DFT results

We ran DFT (LDA) on orthorhombic W2MoVS8 [Pmm2] and found that its electronic density of states near the Fermi level (within about 0.4 eV) is 0.234 states/eV per atom. We ran DFT-PBEsol on a neutral O monovacancy (V_O) (site 3 of 3) in orthorhombic BaSr4O5 [Immm] (30-atom host supercell, chemical potentials taken from the elemental phases) and found that its energy of formation is 6.45 eV. When the (11-20) surface of CuPt-ordered InGaAs2 [R3m] (12.5 Å film) is calculated with r2SCAN+D4 (remark: doubtful: it includes the strain energy of another functional's geometry), the surface energy σ is 0.68 J m-2. When the (11-20) surface of Al5PAs4 [R3m] (6.0 Å film) is calculated with DFT-PBEsol, the ionization energy is 5.42 eV. When a 2D sheet of rhombohedral TaSTe [R3m] (4-layer stack) is calculated with r2SCAN+rVV10 (remark: doubtful), the WF is 5.00 eV. We ran SevenNet-l3i5 (machine-learned potential) on rhombohedral MgCd2Zn3O6 [R3] and found that its transverse sound velocity vt of the polycrystalline aggregate is 2.382 km s⁻¹ and its θD from elastic constants is 333.2 K. We ran PBE0@PBE on the (010) surface of MgBe3O4 [Cm] (5.7 Å film) and found that its computed Eg (direct) is 6.486 eV. When a sheet of ZrSnTe4 [P2/m] (2 layers) is calculated with PBE+D3(BJ), the cleaving energy is 0.48 J m-2.